IrCo4Ag (P3m1) by TPSS (remark: doubtful: it includes the strain energy of another functional's geometry) => ΔHf 0.2 eV atom⁻¹
SnSi₂O₆ (C222) by SCAN (remark: doubtful: it includes the strain energy of another functional's geometry) => ΔHf -2.5 eV atom⁻¹
Au2GeSe3 (Cc) by HSE06 (remark: doubtful: it includes the strain energy of another functional's geometry) => ΔHf -0.2 eV atom⁻¹
MgSc₂ZrO₆ (R3) by MS0 => ΔHf -3.6 eV atom⁻¹
Mo3NbC2N2 (R-3m) by PBEsol => ΔHf -0.3 eV atom⁻¹
Hg₃RbK₂Bi₂ (P3m1) by HSE06 (remark: doubtful: it includes the strain energy of another functional's geometry) => ΔHf -0.2 eV atom⁻¹
Y2Cu2S5 (P42/m) by r2SCAN => ΔHf -1.3 eV atom⁻¹
KUO₃ (Pm3̄m) by PBEsol => ΔHf -2.9 eV atom⁻¹; vs measured: formation enthalpy = -1522.9 kJ/mol (powder, 298.15 K, solution calorimetry)
Rb₂PbSe₂O₈ (R3̄m) by HSE06 => ΔHf -1.2 eV atom⁻¹
ZrSiGe₂ (Pmm2) by r2SCAN => ΔHf 0.3 eV atom⁻¹
TaAgGa₂ (P4/mmm) by PET-OMat-S (machine-learned potential) => ΔHf 0.0 eV atom⁻¹
Li₄IrO₄ (I4/m) by LDA (remark: not the ground state; doubtful: it includes the strain energy of another functional's geometry) => ΔHf -1.7 eV atom⁻¹
Sc₅Pb₄ (C2/m) by r²SCAN+SOC => ΔHf -0.5 eV atom⁻¹
KAs₄N₃O₆ (P6/mmm) by SOGGA (remark: doubtful: it includes the strain energy of another functional's geometry) => ΔHf -1.0 eV atom⁻¹
Ta₃SiC (Cmcm) by r2SCAN (remark: doubtful: it includes the strain energy of another functional's geometry) => ΔHf -0.7 eV atom⁻¹
TaNb₂S₃Se₃ (P3m1) by r²SCAN+rVV10 (remark: doubtful: it includes the strain energy of another functional's geometry) => ΔHf -1.1 eV atom⁻¹